RbTlIn2Cl4 (P2/m, no. 10), Cs(Rb) defect, 1/4 substitution
functional: BEEF-vdW
substitution energy: 0.01 eV